Computed values

* CoPdP2O7 (C2): r²SCAN+U 2p orbital population per O atom (occupied states) 5.0, occupied O 2p band center relative to the valence band maximum -4.49 eV
* FrGdMnSe3 (Cmcm): r²SCAN+rVV10 net magnetization 0.00 μB per atom
* Bi2Cu4S5 (R-3m): r2SCAN ρ_calc 6.53 g/cm³
* Hf4In3 (P6/mmm): r2SCAN bulk modulus 113 GPa
* Mn8O10Cl3 (P1): r²SCAN+U net magnetization 0.00 μB per atom
* TaCo4Pd (F-43m): r2SCAN real permittivity ε′ at 633 nm -5.0, imaginary permittivity ε″ at 633 nm 23
* Au2ZnIn2 (Pmmn): r2SCAN real permittivity ε′ at 633 nm -17, imaginary permittivity ε″ at 633 nm 21
* ScNiPdAl (F-43m): r2SCAN mean Sc Bader volume 9.8 Å3, mean Ni Bader volume 17.3 Å3, mean Pd Bader volume 22.5 Å3, mean Al Bader volume 9.7 Å3
* MnPd2Au (P4/mmm): r2SCAN C11 207 GPa, C12 115 GPa, C13 140 GPa, C33 209 GPa, C44 88.1 GPa, C66 68.6 GPa
* Co5As2 (P63cm): r2SCAN density of states at the Fermi level 0.65 per eV per atom
* YMnInS3 (Pnma): r²SCAN+rVV10 nearest-neighbour bond length d(Mn–S) 2.36 angstrom, nearest-neighbour bond length d(Y–S) 2.70 angstrom, nearest-neighbour bond length d(In–S) 2.92 angstrom
* Mg2MnN3 (Cmc21): r2SCAN Néel point 52 K, magnetic ordering temperature in the mean-field approximation 313 K, asymptotic Curie temperature 305 K
* Ra2AmTaO6 (I4/m): r2SCAN ΔE_hull 0.0 meV/atom, cohesive energy 6.22 eV per atom, ρ_calc 9.93 g/cm³, DFT+SOC formation energy -3.218 eV per atom
* Na2MnSiO4(CO3) (P21/m): r²SCAN+U ΔE_hull 32 meV/atom, ρ_calc 2.91 g/cm³
* La2Al2Si (Cmcm): r2SCAN plasma energy ħω_p 2.72 eV, root-mean-square Fermi velocity 4.26 ×10⁵ m/s, electrical resistivity times electron MFP 29.4 ×10⁻¹⁶ Ω m², ħω_p,min 1.76 eV, Drude plasma energy (maximum over directions) 3.78 eV, product of bulk resistivity and mean free path (ρ0λ) along the optimal axis 15.4 ×10⁻¹⁶ Ω m²
* MnIn2Cl2F2 (C2/m): r²SCAN+U+rVV10 me*[010] 0.26 m₀, conduction-band effective mass at 14° from [10−1] 0.51 m₀, conduction-band effective mass at 18° from [101] 1.2 m₀
* ordered Ta0.5Nb0.5Se2 (P-6m2): r²SCAN+rVV10 volume 22.5 Å³ per atom
* half-Heusler GdAuPb: r2SCAN d(log moment)/d(log volume) 0.03, bulk modulus −V(∂P/∂V) 77.5 GPa
* Ca2Mg3Ir2 (C2/m): r2SCAN E_f -0.37 eV per atom
* Cs2CdI3Cl (Immm): r²SCAN+rVV10 E_f -1.50 eV per atom
* SrPd4As3 (P4/mmm): r2SCAN elastic shear modulus 33.1 GPa, elastic modulus (E) 89.9 GPa, Poisson's ratio 0.36, ρ_calc 8.19 g/cm³, bulk modulus −V(∂P/∂V) 105 GPa, universal elastic anisotropy index 0.29
* Hg2CdF6 (P42/mnm): r2SCAN 5d orbital population per Hg atom (occupied states) 9.9, occupied Hg 5d band center relative to the valence band maximum -3.85 eV, 4d orbital population per Cd atom (occupied states) 9.9, occupied Cd 4d band center relative to the valence band maximum -5.49 eV, 2p orbital population per F atom (occupied states) 5.7, occupied F 2p band center relative to the valence band maximum -2.64 eV
* PtSc7Cl12 (R-3): r2SCAN net spin magnetisation including spin-orbit coupling 1.00 μB per formula unit
* Pd4PtAu7 (P-3m1): r2SCAN N(EF) with SOC 0.49 per eV per atom
* C12H6Br4O4S (C2/c): HSE06 theoretical smallest valence-to-conduction band separation at the same k-point 4.06 eV, theoretical energy gap including spin-orbit interaction 4.05 eV
* YRu2B2 (I4/mmm): r2SCAN mean Y Bader volume 15.2 Å3, mean Ru Bader volume 18.2 Å3, mean B Bader volume 11.1 Å3
* Sc2Rh2O7 (Fd-3m): HSE06 theoretical smallest valence-to-conduction band separation at the same k-point 1.24 eV
* MgCoNiGa (F-43m): r2SCAN E_f -0.19 eV per atom
* Sn4SbP2 (R-3m), 121Sb Mössbauer spectrum: r²SCAN+rVV10 isomer shift at Sb nuclei (InSb standard) -0.38 mm/s, Sb Mössbauer quadrupole coupling constant e²qQ -3.63 mm/s, main component Vzz of the EFG tensor at Sb 8.28 ×10²¹ V/m², antimony electric field gradient (EFG) asymmetry parameter 0.00
* C5H6O3 (P212121): r2SCAN bandgap (r2SCAN, SOC not included) 4.86 eV
* TlTcH2Cl8 (C2/m): HSE06 theoretical energy band gap 0.67 eV
* Y3ScZn (Cmcm): r2SCAN nearest-neighbour bond length d(Y–Zn) 3.03 angstrom, nearest-neighbour bond length d(Y–Sc) 3.33 angstrom